## Cu5Al5SiO12 (Pm)
r²SCAN+U+rVV10 results
magnetization M: 0.0 Bohr magnetons per atom

## (001)-oriented Pd18P23S13 surface (P1)
PET-MAD, on structures that it relaxed and DFT didn't results
remark: on the second side of (001), next to S
Ea(H2(g) dissociative adsorption, MLIP//MLIP): 1.32 eV
transition-state energy ETS for dissociative adsorption of H2 (ML force field for both relaxation and energies): 1.32 eV
machine-learned force field (MLFF) energy of side-by-side H2 dissociation products at MLFF-optimized geometries: 0.20 eV

## Cu2GeTe2S (Imm2)
HSE06 results
computed energy gap: 0.0 eV

## NaZn3GaSe5 (P213)
r²SCAN+rVV10 results
formation energy per atom: -0.9 eV atom⁻¹

## Hf4Ge6SbTe (Amm2)
r²SCAN+rVV10 results
area-weighted mean surface energy from the Wulff construction: 1.05 J m⁻²
relative area of the most exposed facet family in the Wulff construction: 44 %
flatness of the minimum-surface-energy crystal shape: 2.07
elongation of the crystal's equilibrium form: 1.1
ECS sphericity: 0.85
5 nm particle formation energy: -0.408 eV atom⁻¹

## ZrTaO3F3 (Pnma)
r²SCAN results
formation energy per atom: -3.6 eV atom⁻¹

## Se2S (C2), hydrogen at an interstitial site (H_{i})
the study of a defect (r²SCAN+rVV10, against HSE06's band edges) results
defect formation energy for a midgap Fermi level, minimized over the allowed atomic chemical potentials: 1.51 eV

## Sn2Te5 (C2/m)
r²SCAN+rVV10 results
magnetization M: 0.0 Bohr magnetons per atom

## Li11CuZr4Nb4Te8O48 (P1), gap: HSE06, wavelength: 589, thickness: 500
r²SCAN with independent particles and HSE06's gap, where absorption reaches 1 per μm results
remark: 0.34 eV above the gap
photon energy at α = 1 × 10⁴ cm⁻¹: 2.25 eV

## (10-11)-oriented TaMo5HTe6I2 surface (P31)
r²SCAN results
specific surface energy: 0.2 J m⁻²

## NaInHfTeSe6 (C2)
r²SCAN+rVV10 results
density: 5.56 g/cm³
cohesive energy: 3.75 eV atom⁻¹

## Co2GaGe (Pmn21)
r²SCAN results
max. atomic moment: 1.32 μ_B
magnetization: 0.00 T
magnitude of the spin polarisation of the Fermi-level density of states: 0.00 %
energy change from FM to the most stable non-FM ordering: -7 meV per magnetic atom